Computed values

crystal, space group, functional, B0 [GPa]
hexagonal La3PdAl3Si2, P-62m, PBEsol, 82
cubic ScAgPdIn, F-43m, HSE06, 108
tetragonal TaNi, P4/nmm, PBEsol, 230
orthorhombic Cs4PdPtH4, Cmmm, PBEsol, 15
cubic LiTiPtAl, F-43m, PBEsol, 147
rhombohedral CuSnAsSe, R3m, PBEsol, 63
monoclinic Cd2Zr3O8, C2/m, SevenNet-0 (machine-learned potential), 101
tetragonal Li2TlPO4, I-42m, PBEsol, 65
tetragonal CdZn2SSe2, I-4m2, PET-OMAD-S (machine-learned potential), 62
tetragonal InB3N4, P-4m2, PBEsol, 292
CaInCrF6, P312, PBEsol, 33
cubic RuRhInSn, F-43m, PBEsol, 182
cubic ordered Zr0.25Ti0.75AgIn, P-43m, SG4, 100
tetragonal Sr2CaAl, P4mm, HISS, 19
Mg2Hg2STe3, Pmm2, MACE-MPA-0 (machine-learned potential), 37
monoclinic YZn2Si2, C2/m, PBEsol, 96
orthorhombic Y2PtSi, Amm2, PBEsol, 100
cubic ordered Sc3Al0.5Ga0.5N, Fm-3m, HSE06, 119
In2CO, R-3m, HSE06, 141
tetragonal TiNiCu2, P4/nmm, MACE-MPA-0 (machine-learned potential), 145
tetragonal KLiHgS2, I-4m2, PET-MAD-S 1.6 (machine-learned potential), 27
AuCu4Ag, F-43m, HSE06, 118
monoclinic K2CaPbO4, P2/m, SevenNet-l3i5 (machine-learned potential), 66
Mo3WO6, R3, HSE06, 315